{"compound": "Fm-3m RbF(100) on Pnma CaZrO3(010)", "method": "r2SCAN+rVV10 with HSE06 band edges", "band offset VBM(RbF) − VBM(CaZrO3) [eV]": -2.75, "band offset CBM(RbF) − CBM(CaZrO3) [eV]": -0.639}
{"compound": "film of cubic Si(111) on GaSe(0001) (P63/mmc), coincidence cell 2", "method": "r2SCAN+rVV10", "work of separation (WoS) [J/m2]": 0.524, "d_min (film–substrate) [Å]": 2.80, "dipole-induced potential shift at the interface [eV]": 0.383}
{"compound": "NbS2/1L-WSi2N4 junction", "method": "r2SCAN+rVV10 with HSE06 band edges", "remark": "this method failed a lab check: a barrier's change between two contacts, against spectra", "Schottky barrier to the conduction band [eV]": 2.38, "Schottky barrier to the valence band [eV]": 0.317}
{"compound": "I-42d ZnSnP2(110) on Cmc21 Sr2Nb2O7(010)", "method": "r2SCAN+rVV10 with HSE06 band edges", "band offset VBM(ZnSnP2) − VBM(Sr2Nb2O7) [eV]": 3.52, "band offset CBM(ZnSnP2) − CBM(Sr2Nb2O7) [eV]": 1.19}